{"formula": "Ag3O", "sg": "P-31m", "case": "r2SCAN structure", "xc": "r2SCAN + Boltzmann transport with a constant relaxation time", "remark": "this method missed its lab check on Hall coefficients for a constant mean free path; it has a gap, or nearly one, in some functional, so may be no metal; a component's sign depends on the scattering that is assumed", "ordinary R_H (B ∥ a, B → 0, 295 K) [×10⁻¹⁰ m³/C]": -55.6, "ordinary Hall resistivity per unit field ρ_H/B at 295 K for weak B along c (negative for electron-like conduction) [×10⁻¹⁰ m³/C]": -13.2, "ordinary R_H at 295 K (low-field limit, directional average, negative if electron-like) [×10⁻¹⁰ m³/C]": -41.5}
{"formula": "heterophase boundary joining fcc Cu(111) to C40-structured VSi2(0001)", "case": "listed from the bottom up, matched at 3:1 surface cells, strained by up to 1.7%, close-packed rows parallel", "xc": "PBEsol + Landauer transport", "remark": "the same calculation in r2SCAN missed its lab check on sharp joins of pure metals; an idealized interface; its magnetic state is unsure", "specific resistance of the spin-up channel [fΩ m²]": 6.05, "RA_↓ [fΩ m²]": 6.05}
{"formula": "alpha-cristobalite SiO2 (101) surface carrying 4.9 × 10¹⁴ NH2/cm²", "case": "band of the rock of CH2 bonded to C and N (mixed with the rock of CH3 bonded to C; rock of CH3 bonded to N; the higher in wavenumber of 2 such; one mode per cell) at the reacting site after the step N-H* + Hf(NEtMe)4 → N-Hf(NEtMe)3* + HNEtMe, 1.6 nm² cell", "xc": "DFT (PBEsol)", "remark": "not checked against measurements; one of several forms of this termination; the product may have lower forms", "out-of-plane IR intensity per cell [km/mol]": 3.5}
{"formula": "perovskite NaTaO3", "case": "(001) film at 0% biaxial strain, space group Pnma, pseudocubic axes a ≤ b", "xc": "PBEsol on r2SCAN+rVV10 geometries", "remark": "not checked against measurements", "mean Born effective charge Z*_aa of Na [e]": 1.08, "avg. Na Born effective charge (BEC, bb component) [e]": 1.07, "site-averaged BEC of Na along c [e]": 1.07, "mean Born effective charge Z*_aa of Ta [e]": 8.32, "avg. Ta Born effective charge (BEC, bb component) [e]": 8.30, "site-averaged BEC of Ta along c [e]": 8.30}
{"formula": "amorphous indium gallium zinc oxide with an atomic ratio of In:Ga:Zn = 2:3:1", "case": "In atom (bonded to 5 O; 3.67 Å from the defect) at an O vacancy (charge +2; the missing O was bonded to 1 In and 2 Ga; nearest metals In at 2.2 Å, Ga at 2.2 Å, Ga at 2.3 Å, In at 3.4 Å and Zn at 3.4 Å)", "xc": "HSE06 on r2SCAN geometries", "remark": "such values missed their lab check, which had only other elements; a learned potential made the glass", "¹¹⁵In NMR quadrupolar coupling parameter C_Q [MHz]": 173}
{"formula": "bare W(110) vs. amorphous Si3N4, NH2 and NH densities 4.3 and 4.3 nm⁻²", "case": "initial uptake of Hf(NO3)4 after the inhibitor aniline (100 Pa; a full layer wherever it stays), precursor at 10 Pa", "xc": "transition-state theory on optB88-vdW//r2SCAN+rVV10 (no better than guessing on published processes)", "remark": "r2SCAN+rVV10 missed its lab check on sticking probabilities; first steps on ideal surfaces, not a film's selectivity; one patch of a glass that a learned potential made; the slab has a lower form; this approach missed its lab check on selectivity; uptake on Si3N4 may be too high; uptake on W(110) is rough", "log10 of the ratio of the uptake rate on W(110) to that on Si3N4 at 150 °C": 0.0, "log10 of the ratio of the uptake rate on W(110) to that on Si3N4 at 250 °C": 0.5, "log10 of the ratio of the uptake rate on W(110) to that on Si3N4 at 350 °C": 1.4}
{"formula": "Co(CO)(NO)* → Co(NO)* + CO* on Co/Si-terminated CoSi2(110)", "xc": "rev-vdW-DF2", "remark": "this method missed its lab check; the surface itself rearranges; the saddle is mainly another motion than the bond's breaking", "E_TS − E_IS, with the adsorbed reactant as initial state [eV]": 0.12}
{"formula": "gaseous PtOF2⁺", "case": "doublet, cation of: difluorooxoplatinum", "xc": "B2GP-PLYP-D3(BJ)//ωB97X-D3(BJ)", "change in electronic energy from doublet to quartet [eV]": 0.89}
{"formula": "gaseous Si(O)HBr⁺", "case": "doublet, cation of: bromohydridooxosilicon", "xc": "ωB97X-D3(BJ)", "remark": "the ion is at best metastable", "d(Si–O) [angstrom]": 1.617, "d(Si–H) [angstrom]": 1.465, "d(Si–Br) [angstrom]": 2.087, "∠Br–Si–H [°]": 128, "∠Br–Si–O [°]": 117, "∠H–Si–O [°]": 115}
{"formula": "aqueous Si–F bond cleavage in Si(OH)2F-F by H2O with the assistance of HF", "case": "3 further explicit waters, etchant at 1 mol/L, associative path", "xc": "PBE0-D3(BJ)/SMD//B3LYP-D4", "remark": "this method missed its lab check; the change with temperature is unreliable", "log10 of the reaction rate per bond in 1/s from the Eyring equation at 80 °C with 1 M etchant": 2.8}
{"formula": "zincblende indium phosphide", "sg": "F-43m", "case": "magnesium in an interstitial position, in the lowest form on its migration path", "xc": "DFT (PBEsol)", "remark": "the same calculation in r2SCAN missed its lab check", "defect relaxation volume in charge state +2 at E_F = E_VBM [Å³]": 19.9, "relaxation volume of the defect with charge +2, electron chemical potential at the CBM [Å³]": 45.6}
{"formula": "bare Ru(0001) vs. a-SiO2 (4.1 OH/nm²)", "case": "initial uptake of tricarbonyl(trimethylenemethane)ruthenium after the inhibitor butanal (100 Pa; a full layer wherever it stays), precursor at 10 Pa", "xc": "transition-state theory on optB88-vdW//r2SCAN+rVV10 (no better than guessing on published processes)", "remark": "r2SCAN+rVV10 missed its lab check on sticking probabilities; first steps on ideal surfaces, not a film's selectivity; one patch of a glass that a learned potential made; the reference surface relaxed to a lower form; the slab has a lower form; this approach missed its lab check on selectivity; uptake on Ru(0001) may be too high", "log10 of the ratio of the uptake rate on Ru(0001) to that on SiO2 at 150 °C": -4.7}